Calculated properties

| compound | space group | case | functional | result | measured |
|---|---|---|---|---|---|
| Cs2CoS2F | P-3m1 | Tl substituting for Cs, 1 in 8 | r2SCAN | lattice constant a 3.640 Å; lattice constant c 11.59 Å; mean distance from the doped site to its 3 nearest neighbours 2.810 Å; change in volume per atom 0.245 % | - |
| double perovskite Ba2MgUO6 | - | - | r2SCAN | lattice constant a 8.391 Å | a = 8.379 Å |
| Sc5Ge2Te2 | Cmce | Si atom occupying a Ge lattice site, 1 out of 8 | r2SCAN | lattice constant a 14.31 Å; lattice constant b 7.403 Å; lattice constant c 7.417 Å; mean distance from the doped site to its 9 nearest neighbours 2.806 Å; change in volume per atom -0.304 % | - |
| α-titanium | P63/mmc | substitutional Sb, 1 out of 36 | PBEsol | lattice constant a 2.902 Å; lattice constant c 4.610 Å; mean distance from the doped site to its 12 nearest neighbours 2.891 Å; change in volume per atom 0.508 % | - |